Task: estimate the r2SCAN+rVV10 result for P42/nmc tetragonal HfO2, Ba on 6.25% of cation sites, compensating O vacancies on 3.12% of O sites (epitaxially strained to the (001) plane of the polar phase at +2% biaxial strain, in its own lowest-energy orientation, single Hf30Ba2O62 SQS) (remark: the tetragonal cell is distorted, and is tetragonal only on average).
Answer: mean Born effective charge of Ba 2.83 e, mean Born effective charge of Hf 5.16 e and mean Born effective charge of O -2.59 e

Q: What does r2SCAN+rVV10 give for polar orthorhombic (Pca21) HfO2 with Ba on 3.12% of the cation sites and compensating vacancies on 1.56% of the O sites ((001) film at -2% biaxial strain, one quasi-random Hf31BaO63 cell)?
A: The mean Born effective charge of Ba is 2.89 e, the mean Born effective charge of Hf is 5.19 e and the mean Born effective charge of O is -2.60 e.

Task: estimate the r2SCAN+rVV10 result for tetragonal (P42/nmc) Hf0.5Zr0.5O2 with Ba on 3.12% of the cation sites and compensating vacancies on 1.56% of the O sites (clamped to the polar phase's (111) plane at -3% biaxial strain, in its own lowest orientation, one quasi-random Zr16Hf15BaO63 cell) (remark: the tetragonal cell is distorted, and is tetragonal only on average).
Answer: mean Born effective charge of Ba 2.81 e, mean Born effective charge of Hf 5.09 e, mean Born effective charge of Zr 5.22 e and mean Born effective charge of O -2.58 e

Task: estimate the r2SCAN+rVV10 result for P42/nmc tetragonal ZrO2, Ba on 6.25% of cation sites, compensating O vacancies on 3.12% of O sites (epitaxially strained to the (111) plane of the polar phase at 0% biaxial strain, in its own lowest-energy orientation, single Zr30Ba2O62 SQS) (remark: the tetragonal cell is distorted, and is tetragonal only on average).
Answer: mean Born effective charge of Ba 2.79 e, mean Born effective charge of Zr 5.41 e and mean Born effective charge of O -2.71 e